DFT results

reaction Hf(N(CH3)2)3(NH2)(Cp)* → Hf(HN(CH3)2)(N(CH3)2)2Cp(NH)* on Hf/N-terminated HfN(100)
functional: optB88-vdW//rev-vdW-DF2
remark: this method puts whole depositions too far uphill
reaction energy (each species adsorbed separately): 0.03 eV

the reaction AlH(CH3)2* → AlH(CH3)* + CH3* on Al/Ni-terminated NiAl(110) precovered with 2.4 (Cp) per nm², 1.64 nm² cell
functional: rev-vdW-DF2
remark: this method puts whole depositions too far uphill; the layer rearranges into a higher form than its reference, and a lower one may exist; the search may have missed a lower arrangement of the layer
reaction energy (each species adsorbed separately): 0.35 eV